Calculated properties

## hydroxylated α-cristobalite SiO<sub>2</sub>(101) with 4.9 OH/nm² as single silanols, ordered monolayer of the silanetriol C12H28O3Si (O-H* + R-Si(OH)3 → O-Si(OH)2R* + H2O, R = dodecyl)
rev-vdW-DF2 results
remark: not checked against measurements; the silanes aren't cross-linked; a small difference, which magnifies errors
reaction energy per added molecule (on going from 2.45 to 4.90 per nm², negative if favourable): -1.6 eV

## pristine (100) facet of Cu, ordered monolayer of the thiol C6H6S (R-SH → RS* + ½ H2, R = phenyl)
r2SCAN+rVV10 on rev-vdW-DF2 geometries results
remark: not checked against measurements; without the metal adatoms that real thiolates bind; a small difference, which magnifies errors
reaction energy per added molecule (on going from 3.94 to 4.51 per nm², negative if favourable): -2.1 eV
reaction energy per added molecule (on going from 4.51 to 5.26 per nm², negative if favourable): -1.8 eV

## clean (110) surface of tungsten, inhibitor layer of (dimethylamino)dimethyl(octyl)silane (bound by SiMe2(nOct)(NMe2) → SiC11H26N* + CH3*), 1.48 nm² cell
optB88-vdW//r2SCAN+rVV10 results
remark: r2SCAN+rVV10 missed its lab check on layers' densities and losses; this form may be reached only by further steps
reaction energy per added molecule (from 0 to 0.7 per nm²): -3.07 eV
reaction energy per added molecule (from 0.7 to 1.3 per nm²): -2.58 eV
reaction energy per added molecule (from 1.3 to 2 per nm²): -1.15 eV

## bare TiN(100), inhibitor layer of bis(dimethylamino)dimethylsilane (bound by SiMe2(NMe2)2 → SiC4H12N* + C2H6N*), 1.78 nm² cell
rev-vdW-DF2//r2SCAN+rVV10 results
remark: r2SCAN+rVV10 missed its lab check on layers' densities and losses
reaction energy per added molecule (from 0 to 0.6 per nm²): -1.19 eV
reaction energy per added molecule (from 0.6 to 1.1 per nm²): -1.27 eV
reaction energy per added molecule (from 1.1 to 1.7 per nm²): 1.30 eV

## HfO<sub>2</sub>(001) (monoclinic, clean surface), ordered monolayer of the alcohol C4H10O (R-OH → RO* + H*, R = butyl, H* on a surface anion)
rev-vdW-DF2 results
remark: not checked against measurements; a small difference, which magnifies errors
reaction energy per added molecule (on going from 2.53 to 3.79 per nm², negative if favourable): -2.2 eV

## pristine (110) facet of Mo, ordered monolayer of the phosphonic acid C11H25O4P (R-PO(OH)2 → RPO3H* + ½ H2, R = 11-hydroxyundecyl)
optB88-vdW on rev-vdW-DF2 geometries results
remark: not checked against measurements; a small difference, which magnifies errors
reaction energy per added molecule (on going from 3.58 to 4.09 per nm², negative if favourable): -5.4 eV
reaction energy per added molecule (on going from 4.09 to 4.77 per nm², negative if favourable): -5.0 eV